{"formula": "BaCd2Pb2", "sg": "I4/mmm", "xc": "r²SCAN, from the optical spectrum", "ωp,intra [eV]": 5.53}
{"formula": "Zr₂KTe₃", "sg": "P6̄m2", "xc": "r²SCAN+rVV10, from the optical spectrum", "ωp,intra [eV]": 2.10}